DFT results

An O atom (bonded to 1 Ga and 2 Zn; 3.48 Å from the defect) at an O vacancy (charge +2; the missing O was bonded to 1 In and 3 Zn; nearest metals In at 2.2 Å, Zn at 2.3 Å, Zn at 2.4 Å, Zn at 2.5 Å and Ga at 3.6 Å) in InGaZnO4 (amorphous, low density, 5.24 g/cm³) was studied in HSE06 on r²SCAN geometries (remark: such values missed their lab check; a learned potential made the glass; includes a lasting rearrangement of the glass), where its nuclear quadrupole coupling constant C_Q of ¹⁷O equals 4.95 MHz.